DFT results

We ran r²SCAN on a Zn atom (neighbours O at 1.95, 1.97 and 1.98 Å; nearest metal Zn at 2.69 Å; 1.92 Å from the defect) at an O vacancy (charge +1; the missing O was bonded to 2 In and 2 Zn; nearest metals Zn at 1.9 Å, In at 2.2 Å, In at 2.3 Å, Zn at 2.5 Å and Zn at 3.2 Å) in amorphous InGaZnO4 cooled from the melt at 270 K/ps (remark: not checked against measurements; a learned potential made the glass; the isotropic part lacks core polarization; this form is never the stable one in HSE06) and found that its isotropic ⁶⁷Zn hyperfine coupling is 146 MHz, its principal ⁶⁷Zn hyperfine value (smallest in size) is 139 MHz, its principal ⁶⁷Zn hyperfine value (middle in size) is 140 MHz and its principal ⁶⁷Zn hyperfine value (largest in size) is 158 MHz. When the reaction [C2H3O2]* + Mo(C6H6)2 → [C2H3O2]Mo(C6H6)* + C6H6 at a full inhibitor layer of acetic acid (bound by AcOH + NH2* → C2H3O2* + NH3; 4.3 per nm²) on non-crystalline Si3N4 with 4.3 surface NH2 and 4.3 surface NH per square nanometer (1.16 nm² cell) is calculated with HSE06-D3(BJ)//r2SCAN+rVV10 (remark: not checked against measurements; from a constrained structure, not a true saddle; its edge-sharing tetrahedra may be unusually reactive; one patch of a glass that a learned potential made; the slab has a lower form; the true top may be higher), the activation barrier (from the adsorbed state) is 0.85 eV. We ran r²SCAN on Si on O's site in YAG (Y3Al5O12) (Ia-3d) and found that its distance from the Si atom to its nearest neighbour, O (charge 0) is 1.87 Å, its displacement of the Si atom from the lattice site (charge 0) is 0.70 Å, its distance from the Si atom to its nearest neighbour, Al (charge -1) is 2.17 Å, its displacement of the Si atom from the lattice site (charge -1) is 0.51 Å, its distance from the Si atom to its nearest neighbour, Al (charge -2) is 2.16 Å and its displacement of the Si atom from the lattice site (charge -2) is 0.55 Å. We ran harmonic transition-state theory on RPBE//rev-vdW-DF2 on the elementary step cyclo[C(CH2)CCHCHCH]* → cyclo[C(CH)CCHCHCH]* + H* on the Pt(111) surface and found that its log10 of the forward rate constant in s⁻¹ (200 °C) is 5.6, its log10 of the forward rate constant in s⁻¹ (300 °C) is 7.0, its log10 of the forward rate constant in s⁻¹ (400 °C) is 8.0 and its log10 of the backward rate constant in s⁻¹ (300 °C, per site at unit coverages) is 6.8. We ran rev-vdW-DF2//r2SCAN+rVV10 on the reaction Hf(NO3)4 → HfN4O12* (scission of its N-O bond) on bare (110) face of molybdenum (1.12 nm² cell) (remark: not checked against measurements; other bonds change too) and found that its reaction energy (from the separated reactants to the adsorbed products) is -9.54 eV. When the breakup of surface-bound SiH3Cl into surface-bound SiH2Cl and H fragments on (021)-oriented, Si-terminated C49 TiSi2 (crystal axes chosen so that a < c < b) is calculated with rev-vdW-DF2 (remark: not checked against measurements), the reaction energy (each species adsorbed separately) is -0.99 eV. We ran r2SCAN+rVV10 on a surface Cu atom (bonded to 9 Cu, and to Mo of the adsorbate; level with the adsorbate-free surface's top heavy atom; one of 2 alike) beside the adsorbed product of the step Mo(CO)6 → Mo(CO)5* + CO* on adsorbate-free Cu (111) facet (coverage 1.14 per nm²) (remark: the product may have lower forms) and found that its shortest bond length Cu-Cu is 2.47 Å, its longest bond length Cu-Cu is 2.67 Å and its bond length Cu-Mo (to the adsorbate) is 2.68 Å. We ran RPBE//rev-vdW-DF2 on MoO2(NH3)Cl2* decomposition to MoO2(NH2)Cl2* + H* over Mo/N-terminated β-Mo2N(001) (remark: this method puts whole depositions too far uphill) and found that its reaction energy (each species adsorbed separately) is 0.39 eV. When the etch step (*Ge)SiF3 + F(g) → *Ge• + SiF4(g) (F• breaking the last Si-Ge back bond, from the Si side; once the site has reacted with 2 F2; Ge in place of three of the site's Si neighbours) on mono-F-terminated Si(100)-(2×1) (one F bonded to each dimer atom) (1.18 nm² cell) is calculated with rev-vdW-DF2//r2SCAN+rVV10 (remark: r2SCAN+rVV10 missed its lab check on barriers; no saddle was found; semilocal DFT tends to lower or remove radicals' barriers), the overall barrier (largest rise from any state to a later one, desorption included) is 0.37 eV. When polar o-ZrO2 with 12.5% of the cations replaced by Te (stress-free, one quasi-random Zr28Te4O64 cell, single domain, axis 1 the long one and 3 along the polarization as counted from fluorite) is calculated with GGA-PBEsol (remark: not checked against measurements), the elastic constant C44 is 81 GPa, the elastic constant C55 is 84 GPa and the elastic constant C66 is 104 GPa. We ran r²SCAN on O-vacancy defect near the interface of an amorphous Al2O3 film on amorphous InGaZn4O7 (0.1 Å into the amorphous Al2O3 from interface 1, total charge +2, reaction: H in the O vacancy + H on a nearby anion → the vacancy + H2) (remark: one path at one site in one model; an end point may not be fully relaxed; more than one step, with one saddle converged; not checked against measurements) and found that its reverse barrier is 0.18 eV. When the gas-phase dissociative electron attachment e⁻ + LuI2 → LuI⁻ + I is calculated with B2GP-PLYP-D3(BJ)//ωB97X-D3(BJ) (remark: not checked against measurements; includes a large, rough spin-orbit shift), the thermochemical threshold energy at 0 K is 2.67 eV. We ran r²SCAN on F on O's site in cubic Sc2O3 (Ia-3) (charge -1) (remark: such values missed their lab check) and found that its initial-state O 1s binding-energy shift from the perfect crystal (one atom 3.1 Å from the defect's centre, the highest in value of 3 sorts there) is -0.03 eV, its initial-state O 1s binding-energy shift from the perfect crystal (one atom 3.5 Å from the defect's centre, the lower in value of 2 sorts there) is -0.26 eV, its initial-state O 1s binding-energy shift from the perfect crystal (one atom 3.5 Å from the defect's centre, the higher in value of 2 sorts there) is -0.08 eV and its initial-state O 1s binding-energy shift from the perfect crystal (one atom 4.3 Å from the defect's centre) is -0.36 eV. When the reaction BO(OH)⁺(g) → B(OH)(g) + O⁺(g) is calculated with ωB97M-V//ωB97X-D3(BJ) (remark: not checked against measurements), the dissociation energy at 0 K is 9.57 eV. We ran HSE06 on r2SCAN+rVV10 geometries on w-Al0.75Sc0.25N:(Zn,O) with Zn substituting 2.08% of cations and O substituting 2.08% of anions (stress-free, one quasi-random Al35Sc12ZnN47O cell, lowest unconstrained path found for polarization reversal in 48 formula units) and found that its theoretical band gap (at the transition state) is 3.85 eV. When the reaction Ru(cymene)* + O* → Ru(cyclo[C(C(CH3)2)CHCHC(CH3)CHCH])* + OH* on Ru(10-11) (cymene: p-cymene) is calculated with rev-vdW-DF2 (remark: the barrier may be too low, as DFT didn't follow the whole path), the C-H distance in the transition state (breaking bond) is 1.55 Å, the H-O distance in the transition state (forming bond) is 1.08 Å, the magnitude of the transition state's imaginary frequency (rigid slab) is 364 cm-1, the net Bader charge on the adsorbate in the transition state is -0.38 e and the zero-point correction to the forward barrier is -0.12 eV.